First-principles data

With harmonic transition-state theory on rev-vdW-DF2, we obtain for the reaction CH2C(C)CH2* → CH2C(C)CH* + H* on Al-terminated RuAl(100) precovered with 1.9 tmm per nm² (1.07 nm² cell, tmm: trimethylenemethane) (remark: this method missed its lab check on clean surfaces' barriers) a base-10 logarithm of the per-site reverse rate constant in s⁻¹ at 300 °C and unit coverages of 8.9.
Calculations on a rutile TiO$_{2}$/HfO$_{2}$ (100) superlattice (m = 7 and n = 1 cation layers, stress σ = 0, SG P2/m, parent rutile basis) with r2SCAN+rVV10 (remark: not checked against measurements; the rutile cell can't hold a distortion that may lower it; functionals disagree on whether it's polar; undoped rutile TiO2 comes out much too soft) yield an ionic polarization P$_{ion}$ (nominal charges) of 0.0 μC/cm2.
With rev-vdW-DF2, we obtain for the reaction Si2H6* → SiH3SiH2* + H* on Si-terminated Mo3Si(110) precovered with 17.0 O per nm² (1.35 nm² cell) (remark: the layer has a lower arrangement that the search missed; the barrier may be too high, as the path starts above the reactants' lowest state; the surface itself rearranges; counts from the reactant's rearranged layer; the top may be too high, as its layer is in a higher form than the reactant's; the search may have missed a lower arrangement of the layer; may include a further rebuilding of the surface) a breaking Si-H bond distance at the TS of 2.95 angstrom, an abs(ν$_{imag}$) at the TS, rigid slab of 627 cm^-1, a transition-state net Bader charge of the adsorbate of -0.08 e and a ZPE(TS) − ZPE(reactant state) of -0.06 eV.
Calculations on decohesion between adjacent (111) planes in Nb (space group Im$\bar{3}$m) (fracture between adjacent planes of atoms initially 0.95 Å apart) with r²SCAN (remark: r2SCAN probably overstates the clean faces' magnetism) yield a cohesive stress at a rigid separation of 0.15 Å of 9.84 GPa, a cohesive stress at a rigid separation of 0.3 Å of 17.7 GPa, a cohesive stress at a rigid separation of 0.45 Å of 23.6 GPa, a cohesive stress at a rigid separation of 0.6 Å of 27.6 GPa, a cohesive stress at a rigid separation of 0.8 Å of 30.0 GPa and a cohesive stress at a rigid separation of 0.87 Å of 30.1 GPa.
Calculations on the gas-phase dissociative ionization e⁻ + TaCl2(NMe2) → TaCl2 + NMe2⁺ (rearranged) + 2 e⁻ with B2GP-PLYP-D3(BJ)//ωB97X-D3(BJ) (remark: not checked against measurements; a ground state's spin is unsure) yield a thermochemical onset at 0 K of 9.91 eV.
With optB88-vdW//rev-vdW-DF2, we obtain for the surface reaction (CH$_{3}$)$_{3}$CNH$_{2}$_ads → CH$_{3}$C(CH$_{2}$)(CH$_{3}$)NH$_{2}$_ads + H_ads on Mo(110) with 5.3 × 10¹⁴ cm⁻² of preadsorbed I (1.12 nm² surface supercell) (remark: the same calculation in rev-vdW-DF2 missed its lab check on clean surfaces' barriers; any barrier to entering the layer is left out) an E$_{a}$,app (from the gas-phase reactant) of 0.27 eV.
With ωB97M-V/SMD//B3LYP-D4, we obtain for the second intermediate in the aqueous cleavage of the Ti-O bond of TiF3-OTi(OH)3 (a cluster model of TiO2) by HF (3 further explicit waters, etchant at 1 mol/L, a path on which the metal first binds the new group; at this point: with the bond whole and a new group other than water on the metal) a WBI(Ti–O_leaving) of 0.47, an IAO charge on the central Ti atom of 1.66 e and a q$_{IAO}$(leaving O) of -0.80 e.
Calculations on the Ba–vacancy complex ($\mathrm{Ba_{Hf}}$–$\mathrm{v_{O}}$) in baddeleyite-type HfO$_{2}$ (O site type: 3 × Hf at mean 2.08 Å, spin polarization 0 μB at q = 0 and 1 μB at q = -1) with DD-r2SCAN (remark: the host also self-traps holes; such values missed their lab check) yield an emission FWHM at 0 K for hole capture in charge state -1 of 0.51 eV.
Calculations on Ga on Ge's site next to N on Ge's site in diamond-cubic Ge (space group Fd-3m) (at the measured lattice, charge 0, C3v symmetry, local vibrational mode: the highest of 2, 2-fold degenerate) with r²SCAN yield an ω$_{harm}$ of 414 cm^-1, a harmonic wavenumber for a supercell of 64 lattice sites with single-k-point sampling of 414 cm^-1 and a harmonic vibrational frequency with the defect's ¹⁴N replaced by ¹⁵N of 401 cm^-1.
Calculations on C_Al defect near the interface between amorphous Al$_{2}$O$_{3}$ and the amorphous InGa$_{3}$Zn$_{2}$O$_{8}$ beneath it (within a-InGa$_{3}$Zn$_{2}$O$_{8}$, 0.6 Å beyond interface 1, first shell of 5 O) with TASK (remark: one site in one model; shallow levels aren't counted) yield a most stable charge state over the full E$_{F}$ range of the a-InGa$_{3}$Zn$_{2}$O$_{8}$ bandgap of 1 e.
Calculations on the reaction SiH2(NHtBu)2 → SiH2(NHtBu)* + NHtBu* (dissociative adsorption) on bare α-Al2O3(0001) (1.37 nm² surface cell) with transition-state theory on RPBE//r2SCAN+rVV10 (remark: r2SCAN+rVV10 missed its lab check on barriers) yield a log10 surface reaction rate constant (s⁻¹, from the adsorbed state, 100 °C) of 6.1, a log10 surface reaction rate constant (s⁻¹, from the adsorbed state, 200 °C) of 7.6, a log10 surface reaction rate constant (s⁻¹, from the adsorbed state, 300 °C) of 8.6 and a log10 surface reaction rate constant (s⁻¹, from the adsorbed state, 400 °C) of 9.3.
Calculations on nitrogen substituting for oxygen together with added hydrogen near the amorphous HfO$_{2}$/amorphous InGaZn$_{4}$O$_{7}$ interface (2.7 angstroms inside the InGaZn$_{4}$O$_{7}$ (amorphous) from interface 1) with TASK (remark: one site in one model; the passivant doesn't stay bonded at the defect; includes a wider rearrangement of the stack; an unsure charge correction; its depth differs with its charge; the same calculation in HSE06 missed its lab check) yield a +5/0 CTL referenced to the VBM of amorphous InGaZn$_{4}$O$_{7}$ of 1.09 eV.
Calculations on a C atom (in CH3O3S; bonded to 3 H and S) of the adsorbed product of the step OH* + MeSO3H → O3SMe* + H2O on hydroxylated β-Ga$_{2}$O$_{3}$(010) (5.8 terminal OH/nm², 5.8 bridging OH/nm²) (surface coverage 0.73 nm⁻²) with r2SCAN ΔSCF on r2SCAN+rVV10 geometries (remark: not checked against measurements; the product may have lower forms) yield a C 1s core-electron binding energy shift (ΔCEBE) from C attached to 3 H and one S in gaseous MsOH of -1.44 eV, an initial-state part of the C 1s shift (relative to C bonded to 3 H and S in gaseous MeSO3H) of -0.40 eV and a final-state (screening) part of the C 1s shift (relative to C bonded to 3 H and S in gaseous MeSO3H) of -1.04 eV.
Calculations on gaseous GeH3(CF3) (name: (trifluoromethyl)germane) with G0W0@ωB97X-D3(BJ)//ωB97X-D3(BJ) yield an ionization energy of occupied level 7, counted from the highest, degenerate levels grouped of 20.0 eV.
With r2SCAN ΔSCF on HSE06 geometries, we obtain for a Si atom (bonded to 2 O at 1.61 to 1.64 Å, 1 N at 1.70 Å and 1 Si at 2.42 Å; 1.3 Å from the defect's centre; 0.1 Å into the amorphous Si3N4 from the interface) at an O vacancy (charge -1; spin moment 1 μB; 0.3 Å into the amorphous Si3N4 from the interface) in a stack of SiO$_{2}$-covered Si$_{3}$N$_{4}$ (remark: atoms' shifts narrowly missed their lab check; one small model of the interface; the mean of any spin-split line; the carrier is trapped on other atoms nearby; the frozen core made Si's shifts 12% too large in test molecules) an E$_{B}$(Si 2p, with defect) − E$_{B}$(Si 2p, same atom without defect) of -1.53 eV.
With r2SCAN on HSE06 geometries, we obtain for the C–Ti complex ($\mathrm{C_{N}}$–$\mathrm{Ti_{Al}}$) in Al1 N1 (charge +1, spin 1/2, about C3v symmetry, nucleus: N with 1 Ti at 1.92 Å and 3 Al at 1.92 to 1.93 Å, 3.15 Å from the atom with the most spin, mean of 3 alike) (remark: in a test radical the isotropic part was over 25% off the all-electron value) a ¹⁴N Fermi contact hyperfine constant of -0.95 MHz and a nitrogen-14 anisotropic hyperfine parameter (A∥ − a)/2 of 0.08 MHz.
Calculations on the first intermediate for Ge-Si bond breaking with aqueous OH⁻ as the etching species (SiGe represented by the Ge(SiH$_{3}$)(OH)F-SiH$_{3}$ cluster) (3 further explicit waters, etchant at 1 mol/L, associative path; at this point: adduct) with B3LYP-D4/C-PCM yield a germanium–silicon separation along the bond to the leaving group of 2.388 angstrom.
Calculations on an O atom (bonded to 3 In and 1 Zn; 2.51 Å from the defect) at an O vacancy (charge +2; the missing O was bonded to 3 In; nearest metals In at 2.1 Å, In at 2.3 Å, In at 2.4 Å, In at 3.0 Å and In at 3.2 Å) in amorphous In-Ga-Zn oxide (In:Ga:Zn = 5:1:6) with LAK on r2SCAN geometries (remark: such values missed their lab check; a learned potential made the glass) yield a C_Q (e²qQ/h) of ¹⁷O of 1.93 MHz.
With r2SCAN-D4/SMD//B3LYP-D4 with no outer waters, we obtain for the aqueous conversion of [Bi(NH2OH)2(H2O)6]³⁺ (distorted dodecahedral, singlet, ligand bound by 2 O on N, protonated at amine N ×2) to [Bi(NH2OH)2(H2O)5]³⁺ (capped trigonal prismatic, singlet, ligand bound by 2 O on N, protonated at amine N ×2) (balanced by liquid water; ligand, in any protonation state: hydroxylamine) (remark: not checked against measurements) a Gibbs energy change under standard-state conditions at 25 °C of -2.3 kJ mol⁻¹.
Calculations on In_Hf defect near the interface between amorphous HfO$_{2}$ and the amorphous In$_{3}$GaZn$_{2}$O$_{8}$ beneath it (within a-HfO$_{2}$, 1.2 Å beyond interface 2, first shell of 6 O) with r²SCAN (remark: one site in one model; shallow levels aren't counted) yield a thermodynamically stable charge state with E$_{F}$ at the valence band maximum of amorphous In$_{3}$GaZn$_{2}$O$_{8}$ of 1 e and a charge state of lowest formation energy at the conduction band minimum of amorphous In$_{3}$GaZn$_{2}$O$_{8}$ of -1 e.
With optB88-vdW//rev-vdW-DF2, we obtain for the surface reaction CH$_{3}$CH$_{2}$OH_ads → CH$_{3}$CH$_{2}$O_ads + H_ads on Ir(111) with 7.8 × 10¹⁴ cm⁻² of preadsorbed Cl (1.03 nm² surface supercell) (remark: not checked against measurements; the layer rearranges into a higher form than its reference, and a lower one may exist; the search may have missed a lower arrangement of the layer) a reaction energy for separately adsorbed reactants and products of 0.94 eV.
With HSE, we obtain for a silicon dangling bond back-bonded to three silicon atoms near the interface of HfSiO$_{4}$ with Si(001) (0.5 Å into the Si from interface 2, the lower (001) face of Si against HfSiO4, total charge 0, reaction: Si-Cl + H2O → Si-OH + HCl) (remark: one path at one site in one model; more than one step, with one saddle converged; not checked against measurements) a TS energy vs. isolated neutral passivated site + H$_{2}$O(g) of 1.00 eV.
With G0W0@ωB97X-D3(BJ)//ωB97X-D3(BJ), we obtain for gaseous RhI4 (name: rhodium tetraiodide) (remark: not checked against measurements) an ionization energy of occupied level 1, counted from the highest, degenerate levels grouped of 8.8 eV, an ionization energy of occupied level 2, counted from the highest, degenerate levels grouped of 9.0 eV, an ionization energy of occupied level 3, counted from the highest, degenerate levels grouped of 9.1 eV, an ionization energy of occupied level 4, counted from the highest, degenerate levels grouped of 9.2 eV, an ionization energy of occupied level 5, counted from the highest, degenerate levels grouped of 9.3 eV and an ionization energy of occupied level 6, counted from the highest, degenerate levels grouped of 9.3 eV.
With r2SCAN ΔSCF, we obtain for an O atom (of a hydroxyl; neighbours Ga at 1.98 Å (which has 6 O), In at 2.23 Å (7 O); H at 0.964 Å; 0.96 Å from the defect) at interstitial H (charge -1; as a hydroxyl; nearest metals Ga at 2.6 Å, In at 2.7 Å, Ga at 2.8 Å, Ga at 3.1 Å and Ga at 3.2 Å) in amorphous In-Ga oxide (In:Ga = 1:5) (remark: a learned potential made the glass; metals trap two of the electrons, and in HSE06 such forms are almost never as stable as charge +1; includes a lasting rearrangement of the glass; without the cell's charged background, about 0.2 eV higher per unit of positive charge) an oxygen 1s core-level binding energy minus its mean value in the film without defects of 0.67 eV.
With PBEsol on HSE06 geometries, we obtain for the Ag–Mg complex ($\mathrm{Ag_{Zn}}$–$\mathrm{Mg_{Zn}}$) in O1 Zn1 (charge 0, spin 1/2, about C1 symmetry, nucleus: O with 3 Zn at 1.95 to 1.96 Å and 1 Ag at 2.23 Å, 2.23 Å from the atom with the most spin) an isotropic ¹⁷O hyperfine constant A$_{iso}$ of -18.4 MHz, a ¹⁷O dipolar hyperfine coupling T (A∥ = a$_{iso}$ + 2T) of -16.6 MHz, a C$_{Q}$(¹⁷O) of -1.41 MHz and a net spin within the atom's Voronoi cell of 0.104 electrons.
With r²SCAN, we obtain for an In atom (bonded to 6 O; 2.61 Å from the defect) at two interstitial H from a split H2 (charge 0; as one H on metal and a hydroxyl; the metals nearest to either H are Zn at 1.7 Å, Zn at 2.0 Å, In at 2.5 Å, In at 2.6 Å and In at 2.6 Å) in In-Ga-Zn oxide (amorphous, 5:1:3 metal atomic ratio) (remark: not checked against measurements; a learned potential made the glass; with the core hole its sign may differ) an initial-state contribution to the In 1s binding energy shift from the average over In atoms in the defect-free film of 0.39 eV and an initial-state In 1s core-level binding energy shift relative to the same atom in the defect-free structure of 0.15 eV.
With r²SCAN, we obtain for cubic SrTiO3 (Pm-3m) with Ce on 6.25% of the Sr sites (1.0×10²¹ cm⁻³) (periodic array of neutral dopants, at the undoped r2SCAN lattice, no spin-orbit coupling) (remark: not checked against measurements; forms that distort the whole host were lower) a penetration of the Fermi level into the rigid conduction band of the undoped host filled with as many electrons of 0.151 eV and a g(E$_{F}$) of the undoped host in the rigid-band model at equal electron concentration of 1.3e+22 per eV per cm³.
With r2SCAN on HSE06 geometries, we obtain for the Ga–Co complex ($\mathrm{Ga_{Si}}$–$\mathrm{Co_{i}}$) in Si (charge 0, spin 1, about C3v symmetry, nucleus: Co with 1 Ga at 2.43 Å and 9 Si at 2.45 to 2.76 Å, part of the defect and with the most spin) (remark: transition-metal guests' couplings missed their lab check; the orbital term is left out, and may be large; in a test radical the isotropic part was over 25% off the all-electron value) a ⁵⁹Co Fermi contact coupling constant of -97.9 MHz and a ⁵⁹Co anisotropic HFCC T (A$_{∥}$ = a$_{iso}$ + 2T) of 8.10 MHz.
Calculations on Ag replacing Pt in Al2 Pt1 (space group Fm$\bar{3}$m) (element-rich limits at μ$_{i}$ = μ$_{i}$(pure element) or where a vacancy formation energy reaches zero, other compounds neglected) with r²SCAN (remark: not checked against measurements) yield a heat of solution of bulk silver at the Pt-rich limit of 2.79 eV and a heat of solution of bulk silver at the Al-rich limit of -0.11 eV.
With harmonic transition-state theory on rev-vdW-DF2, we obtain for the reaction Cu(P(CH3)3)(Cp)* → Cu(cyclo[CCHCHCHCH])(P(CH3)3)* + H* on Cu(111) (remark: this method missed its lab check on barriers; an adsorbate's ring lies on the surface, and has nearly left its metal) a base-10 logarithm of the per-site reverse rate constant in s⁻¹ at 300 °C and unit coverages of 2.7.
Calculations on La migration by the vacancy mechanism in W (space group Pm-3n) (on W's site, paired with a vacancy of W) with r²SCAN (remark: this method missed its lab check on differences between solutes) yield an intrinsic diffusion activation energy (equilibrium vacancies) of 5.33 eV and an activation energy for diffusion with a frozen-in vacancy concentration of 1.56 eV.
With r2SCAN+rVV10, we obtain for one He atom on free-standing graphene with a four-atom hole (one C and its three neighbours) (at the maximum of the minimum-energy path through the sheet) a distance d from the membrane midplane of 0.00 angstrom, a distance to the centre of the defect measured parallel to the sheet of 0.00 angstrom, a Bader charge on He of -0.03 e, a smallest separation between the guest helium and any carbon atom of the host sheet of 2.27 angstrom, an average in-plane displacement of the opening's nearest atoms away from the guest of 0.02 angstrom and a maximum displacement d$_{max}$ of any atom in the sheet of 0.02 angstrom.